Mg3Zn3S2Te3Se (space group #8), ε_[010] = +2%, uniaxial
functional: PBEsol
total (electronic + ionic) dielectric constant: 9.6

CoCu2Ag2 (space group #156), under an applied pressure of 16 GPa
functional: r2SCAN+rVV10
V/N: 13.6 Å3/atom